free-standing (001) slab of antipolar orthorhombic (Pbca) HfO2 with 6 cation layers, planes indexed in a 10.0 Å × 5.2 Å × 5.0 Å cell, no surface passivation, 2 substitutional Al (Hf site, top cation layer) and 1 vacant O site per 52 Å² cell by r²SCAN+rVV10 (remark: not checked against measurements) => dopant-induced mean bond-vector change of cation layer 1 (layers counted from the face near the dopants) 0.68 Å, dopant-induced mean bond-vector change of cation layer 2 (layers counted from the face near the dopants) 0.42 Å, dopant-induced mean bond-vector change of cation layer 3 (layers counted from the face near the dopants) 0.13 Å, dopant-induced mean bond-vector change of cation layer 4 (layers counted from the face near the dopants) 0.07 Å, dopant-induced mean bond-vector change of cation layer 5 (layers counted from the face near the dopants) 0.02 Å, dopant-induced mean bond-vector change of cation layer 6 (layers counted from the face near the dopants) 0.01 Å
amorphous In-Ga-Zn oxide (In:Ga:Zn = 1:1:4), Zn atom (bonded to 4 O; 3.67 Å from the defect) at an O vacancy (charge 0; the missing O was bonded to 1 In and 3 Zn; nearest metals Zn at 1.5 Å, Zn at 1.6 Å, Zn at 1.6 Å, In at 2.4 Å and Zn at 3.6 Å) by r²SCAN (remark: such values missed their lab check; a learned potential made the glass) => C_Q(⁶⁷Zn) 14.7 MHz, asymmetry parameter of the nuclear quadrupole interaction 0.73
excess nitrogen atom in a-W36Si14N50, avg. across cells by r²SCAN (remark: not checked against measurements; an unconverged hop may be higher; one hop may have a higher saddle; leaves out a cell with no converged saddle; exchange with the host's own atoms wasn't searched, and may be easier; a learned potential made the glass) => ΔZPE of the permeation activation energy, from gas-phase N2 0.01 eV, ZPE correction to the diffusion activation energy -0.02 eV
perovskite SrHfO3:Zn,Ta (1 Zn_Hf + 2 Ta_Hf per 8 f.u.), minimum-energy arrangement found, unstressed, SG P-1, axes of the pseudocubic cell labeled a ≤ b ≤ c, single domain, T = 0 K, fixed strain by LDA (remark: the same calculation in r2SCAN+rVV10 missed its lab check) => average static permittivity ⟨ε_s⟩ 32.3, static dielectric tensor component ε_aa 31.8, static ε_r along b 33.8, c-axis static dielectric constant 31.4